DFT results

As measured, undoped CdSe (sphalerite, F-43m) has a band gap of 1.7 eV (300 K, direct). Calculations on an Ag_{Cd} center in zinc blende cadmium selenide [F-43m] (1-in-16 replacement) with HSE06 yield a theoretical largest E_g near the Fermi energy of 1.072 eV and a maximum site-projected spin moment of 0.099 μ_B.
Calculations on the (10-10) surface of In3AlGa2P3As3 [P31m] (6.2 Å film) with HSE06@PBE yield an electron affinity of 4.19 eV.
Calculations on the (10-10) surface of PtTe [P63/mmc] (7.3 Å film) with PET-OMat-S (machine-learned potential) yield a surface energy per unit area of 0.27 J/m^2.
Calculations on Pb4S2SnTe3 [R-3m] with PBEsol yield an elastic modulus C33 of 70.35 GPa, an elastic modulus C44 of 48.11 GPa, a ν_H of 0.260, a longitudinal wave speed c_L in a polycrystal of 3.376 km/s, a transverse elastic wave velocity in the polycrystal of 1.922 km/s and a Debye characteristic temperature from elastic data of 205.7 K.
With PBE+D3(BJ), we obtain for a Bi_{Mo} center (site 1 of 4) in ordered MoS1.25Se0.75 [P3m1] (1-in-12 replacement) (remark: doubtful) a total spin moment per cell of 0.491 μ_B and a maximum site-projected spin moment of 0.179 μ_B.
Calculations on ordered Rb0.5K0.5Cl [P4/mmm] with PBE yield an average volume per atom of 35.2 Å³ per atom.
With LAK, we obtain for a neutral Ta vacancy (site 2 of 3) in HfTa2C3 [P2/m] (24-atom cell) an average DOS within approximately ±0.4 eV of the Fermi level of 0.178 states/eV per atom.
Calculations on Ga4NAs2Sb [Pmm2] with r2SCAN yield an average DOS within approximately ±0.4 eV of the Fermi level of 0.066 states/eV per atom.
Calculations on Pb substituting for Al (site 2 of 5) in WMoAl10 [P312] (1 in 30) with PBE yield a substitution energy E_sub of 2.59 eV.
With SCAN, we obtain for a (100)-oriented film of TiSi (titanium monosilicide) (approx. thickness 10 Å, V instead of the outermost Si) a theoretical energy band gap of 0.00 eV.
Experimentally, SrF2 (Fm-3m) has an ionisation energy of 10.96 eV (printed as work function, Fermi energy plus half the gap). With PBE, we obtain for the (111) surface of cubic SrF2 [Fm-3m] (10.0 Å film) an ionization potential of 7.69 eV.
Calculations on a Co_{Ag} center in Ag (silver) (1-in-27 replacement) with WC yield a spin polarization P close to the Fermi level of -27.40 %, a total spin moment per cell of 1.314 μ_B and a maximum site-projected spin moment of 1.719 μ_B.